First-principles data

Calculations on ilmenite-type MnNiO3 (under biaxial strain of -1.6% in the (11-20) plane) with MACE-MPA-0+D3(BJ) (machine-learned potential) yield an E_strain of 5.468 meV atom⁻¹ and a mean biaxial stress (tension positive) of -5.647 GPa.
With PW91, we obtain for MgGeN2 (P3m1) (+1.6% uniaxial strain along [0001], other dimensions held) an E_strain of 2.612 meV atom⁻¹ and a stress along the uniaxial loading direction (positive for tension) of 3.994 GPa.
With r2SCAN+rVV10, we obtain for orthorhombic Sn2SSe (Pmm2, #25) (-1.5% [010] uniaxial strain) an E_strain of 2.758 meV atom⁻¹ and a stress along the uniaxial loading direction (positive for tension) of -2.299 GPa.
With GGA-PBEsol, we obtain for cubic NdRh3C (Pm-3m, #221) (under biaxial strain of -1.5% in the (001) plane) an E_strain of 6.798 meV atom⁻¹ and a mean biaxial stress (tension positive) of -5.075 GPa.
Calculations on monoclinic Bi2Sb2SeTe5 (Cm, #8) (+4.5% [010] uniaxial strain) with PET-MAD-S 1.6+D3(BJ) (machine-learned potential) yield an E_strain of 8.086 meV atom⁻¹ and a stress along the uniaxial loading direction (positive for tension) of 1.709 GPa.
Calculations on cubic Cs2LiIrC6N6 (Fm-3m, #225) (under biaxial strain of +3.6% in the (001) plane) with LDA yield an E_strain of 11.28 meV atom⁻¹ and a mean biaxial stress (tension positive) of 2.381 GPa.
With PET-OMat-S (machine-learned potential), we obtain for monoclinic Ga5Al3N8 (Cm, #8) (+1% [001] uniaxial strain) an E_strain of 0.941 meV atom⁻¹ and a stress along the uniaxial loading direction (positive for tension) of 2.646 GPa.
Calculations on monoclinic ScGaN2 (C2/m, #12) (under biaxial strain of +2% in the (001) plane) with PET-MAD-S 1.6 (machine-learned potential) yield an E_strain of 10.10 meV atom⁻¹ and a mean biaxial stress (tension positive) of 7.400 GPa.
Calculations on ZrAl (P4/mmm) (+1.6% uniaxial strain along [001]) with MACE-MPA-0 (machine-learned potential) yield an E_strain of 2.002 meV atom⁻¹ and a stress along the uniaxial loading direction (positive for tension) of 2.081 GPa.
Calculations on GaAlO3 (R3c) (-1.5% biaxial strain in the (10-10) plane) with GGA-PBEsol yield an E_strain of 5.909 meV atom⁻¹ and a mean biaxial stress (tension positive) of -6.683 GPa.
Calculations on ScCdInO4 (R3m) (+0.8% biaxial strain in the (0001) plane) with AM05 yield an E_strain of 1.402 meV atom⁻¹ and a mean biaxial stress (tension positive) of 2.003 GPa.
Calculations on rhombohedral NaBiTi2O6 (R3, #146) (+0.8% [0001] uniaxial strain) with GGA-PBEsol yield an E_strain of 0.362 meV atom⁻¹ and a stress along the uniaxial loading direction (positive for tension) of 1.234 GPa.
Calculations on rhombohedral Si5C3Ge2 (R3m, #160) (under biaxial strain of +1% in the (0001) plane) with GGA-PBE (remark: doubtful) yield an E_strain of 2.173 meV atom⁻¹.
Calculations on orthorhombic Ge3Si3N8 (Imm2, #44) (under biaxial strain of -1.5% in the (001) plane) with PET-MAD-S 1.6 (machine-learned potential) yield an E_strain of 6.621 meV atom⁻¹ and a mean biaxial stress (tension positive) of -8.032 GPa.
With PET-OMat-S (machine-learned potential), we obtain for tetragonal HfTiN2 (P4/mmm, #123) (under biaxial strain of +1.5% in the (001) plane) an E_strain of 8.512 meV atom⁻¹ and a mean biaxial stress (tension positive) of 8.168 GPa.
Calculations on α-AuO2F6 (under biaxial strain of +3% in the (001) plane) with rev-vdW-DF2 yield an E_strain of 0.975 meV atom⁻¹ and a mean biaxial stress (tension positive) of 0.544 GPa.
Calculations on rhombohedral InBi3Te3 (R3m, #160) (under biaxial strain of +3% in the (0001) plane, other dimensions fixed) with GFN1-xTB (tight binding) yield an E_strain of 10.30 meV atom⁻¹ and a mean biaxial stress (tension positive) of 1.534 GPa.
Calculations on 3C-SiC (+2.4% strain along [001], no Poisson relaxation) with GFN1-xTB (tight binding) yield an E_strain of 6.568 meV atom⁻¹ and a stress along the uniaxial loading direction (positive for tension) of 7.714 GPa.
With PET-OMAD-S (machine-learned potential), we obtain for trigonal PdNiIn3 (P3m1, #156) (-0.75% [0001] uniaxial strain) an E_strain of 0.539 meV atom⁻¹ and a stress along the uniaxial loading direction (positive for tension) of -1.262 GPa.
With LDA, we obtain for InP (under biaxial strain of -2% in the (001) plane) an E_strain of 6.106 meV atom⁻¹ and a mean biaxial stress (tension positive) of -2.003 GPa.
With PBE+D3, we obtain for CdZn3S2Te2 (Cmm2) (+2% biaxial strain in the (010) plane) an E_strain of 5.710 meV atom⁻¹ and a mean biaxial stress (tension positive) of 1.788 GPa.
Calculations on rhombohedral TaNbC2 (R-3m, #166) (under biaxial strain of +1.5% in the (0001) plane) with PET-MAD-S 1.6 (machine-learned potential) yield an E_strain of 5.200 meV atom⁻¹ and a mean biaxial stress (tension positive) of 5.084 GPa.
Calculations on tetragonal CoNiSi4 (P4/mmm, #123) (+0.75% [100] uniaxial strain) with GFN1-xTB (tight binding) yield an E_strain of 0.258 meV atom⁻¹ and a stress along the uniaxial loading direction (positive for tension) of 0.871 GPa.
With PET-MAD-S 1.6 (machine-learned potential), we obtain for monoclinic Pb2O3 (P21/c, #14) (+3.6% [100] uniaxial strain) an E_strain of 6.903 meV atom⁻¹ and a stress along the uniaxial loading direction (positive for tension) of 3.880 GPa.